We ran r2SCAN+rVV10 on the reaction Hf-O-H* + TiCl4 → Hf-O-TiCl3* + HCl (next cycle's ligand exchange; following O-H* + HfCl4 → O-HfCl3* + HCl and then O-HfCl3* + H2O → O-HfCl2(OH)* + HCl and then O-HfCl2(OH)* + H2O → O-HfCl(OH)2* + HCl and then O-HfCl(OH)2* + H2O → O-Hf(OH)3* + HCl; the grafted Hf is bonded to one O and one OH of the surface) on α-cristobalite SiO₂(101) surface with a single-silanol density of 4.9 nm⁻² (1.63 nm² slab cell) (remark: this method missed its lab check on barriers; a lower path may exist; other bonds change too) and found that its barrier height with respect to the start of the path is 1.12 eV, its ΔETS with reactants at infinite separation as reference is -0.37 eV, its reverse activation barrier measured from the adsorbed final state is 0.19 eV and its overall reaction barrier, maximum energy rise from any state to a subsequent state, including product desorption is 1.23 eV.
We ran optB88-vdW//rev-vdW-DF2 on the reaction O2* → 2 O* on Ir(111) precovered with 1.2 (MeCp) per nm² (1.61 nm² cell) (remark: the same calculation in rev-vdW-DF2 missed its lab check on clean surfaces' barriers) and found that its barrier height from the adsorbed reactant to the transition state is 0.06 eV and its reverse activation energy relative to the separately adsorbed products is 2.30 eV.